Calculated properties

formula; system; theory; remark; result
tetragonal P42/nmc HfO2; ε_xx = ε_yy = 0% referred to the polar phase's (001) plane, this phase's own lowest-energy orientation; DFT (LDA); "the same calculation in r2SCAN+rVV10 missed its lab check; functionals disagree widely"; "mean static permittivity (at fixed strain) 66.6; static permittivity normal to the film (at fixed strain, with its fourfold axis in the film's plane) 93.1; lowest principal static permittivity (at fixed strain) 17.7; middle principal static permittivity (at fixed strain) 89.1; highest principal static permittivity (at fixed strain) 93.1"
monoclinic (P21/c) Hf0.5Zr0.5O2 with La on 6.25% of the cation sites, Al on 6.25% of the cation sites and compensating vacancies on 3.12% of the O sites; stress-free, one quasi-random Hf14Zr14La2Al2O62 cell; hybrid DFT (HSE06); not checked against measurements; computed band gap (counting any defect levels) 5.56 eV